Calculated properties

1. Y8Ge5Te (space group I-4, no. 82): DFT (r2SCAN) cell volume per atom 25.2 Å³/atom
2. YbRu2Al10 (space group Cmcm): DFT (r2SCAN) cell volume per atom 16.0 Å³/atom